First-principles data

DFT (r2SCAN) predicts that TcRh2 [P63/mmc] has a r2SCAN square-wire resistivity ρ (w = 8 nm, T = 300 K) of 12.6 uOhm cm.
DFT (r2SCAN) predicts that tetragonal LaSbSe [P4/nmm] has a volume per atom of 28.3 Å3/atom.
r2SCAN+rVV10 gives hexagonal Ru$_{3}$ScSi$_{2}$ [P6/mmm] a largest atom-resolved magnetic moment of 0.34 Bohr magnetons, a spontaneous magnetization of 0.12 T, an absolute value of the spin polarization at E$_{F}$ of 17 % and a min(E$_{non}$-FM) − E$_{FM}$ of 3 meV per magnetic atom.
vdW-DF3-opt2 gives 3R-MoTe2 [R3m] a ρ of 7.68 g cm⁻³ and a ΔE vs. competing phases of -74 meV per atom. In the lab, MoTe2 (P63/mmc) shows a density of 7.7 g/cm³.
r2SCAN+rVV10 predicts that monoclinic CaLu$_{2}$Se$_{4}$ [P2/m] has a m*$_{DOS}$,e of 0.59 m_0, a minimum directional electron effective mass of 0.26 m_0, a m*$_{e}$ along the heaviest axis of 2.77 m_0, a vertical energy gap from the conduction band edge to the next band up of 1.78 eV, a m*$_{DOS}$,h of 0.83 m_0 and a minimum eigenvalue of the hole effective-mass tensor of 0.43 m_0.
DFT (r2SCAN) predicts that tetragonal Al$_{3}$Ga$_{2}$Sc [P4/mmm] has a total magnetic moment per atom of 0.00 μB/atom.
r2SCAN+rVV10 gives orthorhombic potassium calcium triiodide (KCaI$_{3}$) [Pnma] a ρ of 3.80 g cm⁻³, a ΔE vs. competing phases of 11 meV per atom and a cohesive energy of 3.29 eV per atom. Measurements on KCaI3 (Cmcm) find a density of 3.81 g/cm³.
G0W0@r2SCAN gives orthorhombic GaNaRb$_{2}$Sb$_{2}$ [Ibam] a calculated G0W0 band gap used for the scissor correction of the spectrum of 1.61 eV and a calculated G₀W₀ quasiparticle band gap of 1.61 eV.
DFT (r2SCAN) gives rhombohedral F$_{6}$PdRa [R-3] a calculated min. direct gap of 2.67 eV.
DFT (r2SCAN) gives trigonal BaGaSn [P3m1] a ΔE$_{f}$ of -0.66 eV per atom.
phonons alone in PBEsol, at 300 K predicts that inverse perovskite InLa$_{3}$N has an electron mean free path at 300 K of 6.3 nm.
r2SCAN+rVV10 gives Mn2Cr2Te5 [R-3m] (remark: the magnetic order is undecided) a largest atom-resolved magnetic moment of 4.35 Bohr magnetons, a spontaneous magnetization of 0.00 T, an absolute value of the spin polarization at E$_{F}$ of 0.0 % and a min(E$_{non}$-FM) − E$_{FM}$ of -8 meV per magnetic atom.
DFT (r2SCAN) gives trigonal Al$_{2}$Ca$_{3}$Ge$_{4}$O$_{14}$ [P321] (remark: without LO-TO splitting) a highest optical phonon frequency at Γ of 909 cm-1.
DFT-PBEsol predicts that cubic O$_{3}$RbRe [Pm-3m] has a ΔE$_{f}$ of -1.71 eV per atom.
hybrid DFT (HSE06) predicts that tetragonal Cl$_{7}$Cs$_{3}$Ge$_{2}$ [I4/mmm] has a calculated min. direct gap of 1.82 eV.
G0W0@r2SCAN gives trigonal Ag$_{2}$Cs$_{3}$LiTe$_{3}$ [P3m1] (start: r²SCAN) a minimum over k of E$_{c}$(k) − E$_{v}$(k) in r2SCAN-based G0W0 of 1.85 eV and a ΔE$_{g}$ (direct minus fundamental, G0W0 from r²SCAN) of 0.00 eV.